First-principles data

aqueous reaction in which the HO<sub>2</sub>⁻ anion oxidizes the germanium–silicon bond of the SiGe model cluster GeH(GeH<sub>3</sub>)<sub>2</sub>-SiH<sub>3</sub>, reactants plus 3 explicit H2O, etchant conc. 1 M, multistep oxidative route | r²SCAN-D4/SMD//B3LYP-D4 (remark: this method missed its lab check) | Gibbs free energy of association of the separated reactants into the reactant complex at 25 °C: 17.1 kJ mol⁻¹ | Gibbs energy of activation Δ‡G for TS1 measured from the isolated reactants (formation of the Si-O bond, 25 °C): 31.5 kJ mol⁻¹ | free energy ΔG of the first reaction intermediate (scissile bond intact) relative to the separate reactants at 25 °C: 17.2 kJ mol⁻¹ | free energy of INT2 (bond broken, no replacement group bound) with respect to the isolated reactants at 25 °C: 12.7 kJ mol⁻¹ | Gibbs energy of the third transition state relative to the separated reactants (Ge-O forms and O-O breaks, 25 °C): 23.7 kJ/mol | Gibbs energy ΔG of the post-reactive complex relative to the reactants at infinite separation (25 °C): -406.8 kJ mol⁻¹
Al-O bond breaking by H<sub>2</sub>O<sub>2</sub>(aq), without O-O scission, in Al<sub>2</sub>O<sub>3</sub> modeled as an Al(OH)F(H<sub>2</sub>O)-OAl(OH)<sub>2</sub>(H<sub>2</sub>O) cluster, microsolvated by 3 extra waters, 1 mol/L etchant, metal binds the entering ligand first | LC-ωPBE-D3(BJ)/SMD//B3LYP-D4 (remark: this method missed its lab check; includes the metal's uptake of water; the metal may hold too few waters; forms with a further bridge, which can be much lower, were left out) | Gibbs free energy of association of the separated reactants into the reactant complex at 25 °C: -3.3 kJ mol⁻¹ | Gibbs energy of activation Δ‡G for TS1 measured from the isolated reactants (formation of the Al-O bond, 25 °C): 6.8 kJ mol⁻¹ | Gibbs free energy of the first intermediate (bond intact, new non-water ligand on the metal) relative to the separated reactants at 25 °C: -10.0 kJ mol⁻¹ | G<sub>rel</sub> of the 2nd TS (3 H transfers, T = 25 °C, zero at isolated reactants): 10.3 kJ mol⁻¹ | relative Gibbs energy ΔG of INT2 (bond uncleaved, incoming non-water group bound to the metal, 25 °C, separated reactants as zero): -14.4 kJ mol⁻¹ | relative Gibbs energy of TS3 (Al-O scission, 25 °C, separated reactants = 0): 27.5 kJ mol⁻¹
aqueous Al-O scission with Cl⁻ as the etching species (Al(OH)<sub>2</sub>(H<sub>2</sub>O)-OAl(OH)<sub>2</sub>(H<sub>2</sub>O) cluster for Al<sub>2</sub>O<sub>3</sub>), microsolvated by 3 extra waters, 1 mol/L etchant, metal binds the entering ligand first | r²SCAN-D4/SMD//B3LYP-D4 (remark: this method missed its lab check; includes the metal's uptake of water; the metal may hold too few waters; forms with a further bridge, which can be much lower, were left out) | Gibbs free energy of association of the separated reactants into the reactant complex at 25 °C: -18.5 kJ mol⁻¹ | Gibbs energy of activation Δ‡G for TS1 measured from the isolated reactants (formation of the Al-Cl bond, 25 °C): 1.4 kJ mol⁻¹ | Gibbs free energy of the intermediate (bond intact, new non-water ligand on the metal) relative to the separated reactants at 25 °C: -3.1 kJ mol⁻¹ | Gibbs free energy of TS2 (Al–O bond cleavage) relative to the separated reactants at 25 °C: 27.1 kJ mol⁻¹ | Gibbs energy ΔG of the post-reactive complex relative to the reactants at infinite separation (25 °C): 8.6 kJ mol⁻¹
the aqueous oxidation of the Ge-Ge bond of Ge(OH)3-GeH3 (a cluster model of germanium) by H2O2, 3 further explicit waters, etchant at 1 mol/L, multistep oxidation | PBE0-D3(BJ)/SMD//B3LYP-D4 (remark: this method missed its lab check) | Gibbs free energy of association of the separated reactants into the reactant complex at 25 °C: 16.7 kJ mol⁻¹ | G<sub>rel</sub> of the intermediate (adduct, 25 °C, separated reactants as reference): 80.0 kJ mol⁻¹ | ΔG(TS2) vs. separated reactants (Ge–O forming, Ge–Ge and O–O breaking, 25 °C): 110.0 kJ mol⁻¹ | Gibbs energy ΔG of the post-reactive complex relative to the reactants at infinite separation (25 °C): -337.2 kJ mol⁻¹